First-principles data

r2SCAN predicts that one impact of a neutral 25 eV Kr atom on pristine monoclinic HfO$_{2}$(-111) (normal incidence, aimed 0.1 Å from the highest Hf atom, on a line passing 1.69 Å from O at the top and 0.10 Å from Hf 0.9 Å below the top, slab at 0 K, at the moment of greatest force on the projectile) (remark: not checked against measurements; one trajectory, not a mean) has a potential energy change ΔE$_{pot}$ from the resting slab and far-off projectile of 18.14 eV.
r²SCAN+rVV10 on r²SCAN geometries gives one impact of a neutral 35 eV Ar atom on bare (0001) surface of β-Si$_{3}$N$_{4}$ in a reconstructed form (along the surface normal, aimed 0.1 Å off the outermost atom (N), line of flight 0.10 Å from N at the top and 1.47 Å from Si 0.6 Å down from the top, substrate at 0 K, at maximum projectile force) (remark: not checked against measurements; one trajectory, not a mean) a potential energy change ΔE$_{pot}$ from the resting slab and far-off projectile of 10.08 eV.
PBEsol on r²SCAN geometries predicts that one impact of a neutral 25 eV Ar atom on clean (0001) surface of ruthenium (at normal incidence, lateral offsets 1.49 Å and 1.54 Å from two Ru atoms at the top, surface at 0 K, at F$_{max}$ on the projectile) (remark: not checked against measurements; one trajectory, not a mean) has a potential energy change ΔE$_{pot}$ from the resting slab and far-off projectile of 14.98 eV.
r²SCAN+rVV10 on r²SCAN geometries gives one impact of a neutral 12 eV H atom on clean Si(100) (p(2×2), buckled dimers) (0 K slab, normal-incidence trajectory whose line lies 1.79 Å from one Si at the top and 0.84 Å from another Si 1.4 Å under the top, taken at the projectile's force maximum) (remark: not checked against measurements; one trajectory, not a mean) a potential energy change ΔE$_{pot}$ from the resting slab and far-off projectile of 2.37 eV.
r2SCAN predicts that one impact of a neutral 50 eV Ar atom on clean Si$_{0.5}$Ge$_{0.5}$(100) p(2x2) slab with tilted dimers (incident at 30° from the normal, on a line that passes 1.60 Å from Ge 1.5 Å below the top and 0.75 Å from Ge 2.9 Å below the top, slab at 0 K, at the moment of the greatest force on the projectile) (remark: not checked against measurements; one trajectory, not a mean) has a potential energy change ΔE$_{pot}$ from the resting slab and far-off projectile of 26.15 eV.
r2SCAN predicts that one impact of a neutral 35 eV Ar atom on Mo(110)(2×1)-O at half-monolayer coverage, threefold-hollow sites (incident along the normal, on a line that passes 0.97 Å from Mo 0.1 Å below the top and 1.70 Å from Mo at the top, slab at 0 K, at the moment of the greatest force on the projectile) (remark: not checked against measurements; one trajectory, not a mean) has a potential energy change ΔE$_{pot}$ from the resting slab and far-off projectile of 18.83 eV.
PBEsol on r²SCAN geometries predicts that one impact of a neutral 15 eV Ar atom on initially bare W(110) after adding 14.2 O per nm² (incident along the normal, on a line that passes 1.43 Å from O 1.2 Å above the top and 1.75 Å from O 1.2 Å above the top, slab at 0 K, at the moment of the greatest force on the projectile) (remark: not checked against measurements; one trajectory, not a mean) has a potential energy change ΔE$_{pot}$ from the resting slab and far-off projectile of 10.81 eV.